With PBEsol, we obtain for Hf3MoIr2 (Cmmm) (remark: without LO-TO splitting) a highest Γ-point phonon frequency of 208 cm⁻¹.
Calculations on AgAlTe2 (P-4m2) with PBEsol yield an average electron effective mass of 0.09 mₑ.
With PET-OMat-S (machine-learned potential), we obtain for BaPt2BAs (I4mm) a G_VRH of 25.92 GPa, an isotropic Young's modulus in the Voigt–Reuss–Hill (VRH) scheme of 69.68 GPa, a stiffness matrix element C11 of 132.3 GPa, a stiffness matrix element C12 of 44.46 GPa, a stiffness matrix element C13 of 56.46 GPa and a stiffness matrix element C33 of 95.21 GPa.
Calculations on Zr6N2O (P-31m) with BLYP yield a density of states N(E) averaged over approximately E_F ± 0.2 eV of 0.860 states/eV per atom.
Calculations on RbKNaTaSe4 (I-4) with AM05 yield a mean atomic volume of 34.6 A^3/atom.
Experimentally, unstrained PbTiO3 (P4mm) has a density of 7.9 g/cm³ (single crystal). With r²SCAN, we obtain for PbTiO3 (P21/m) (+3% biaxial strain in the (100) plane) a cell parameter a of 6.109 Å, a lattice parameter b of 3.955 Å, a lattice parameter c of 6.878 Å, a ρ_calc of 6.368 g cm⁻³, an average nearest-neighbor distance of 1.915 Å and a smallest first-neighbour distance of oxygen of 1.760 Å.
With PBEsol, we obtain for NbMo (Cmm2) a density of states N(E) averaged over approximately E_F ± 0.2 eV of 0.646 states/eV per atom, a G_VRH of 80.58 GPa, an isotropic Young's modulus in the Voigt–Reuss–Hill (VRH) scheme of 216.3 GPa, a direction-averaged Drude plasma frequency of 7.371 eV, a ρ_0λ averaged over transport directions of 7.232 10⁻¹⁶ Ω m² and a ν_H of 0.342.
With PBEsol, we obtain for ordered In0.25Al0.75P0.25As0.75 (P3m1) a formation energy of -0.37 eV per atom.